ZrTe<sub>4</sub> [#11], (101) face | r2SCAN+rVV10 | ionization potential 4.65 eV
MgZrN2 [I41/amd], element: N | hybrid DFT (HSE06) | principal EFG component V<sub>zz</sub> at N 1.07 10²¹ V/m² | EFG asymmetry parameter η at N 0.76 | C<sub>Q</sub>(¹⁴N) 0.528 MHz | ¹⁴N NQR frequency ν_+ 0.496 MHz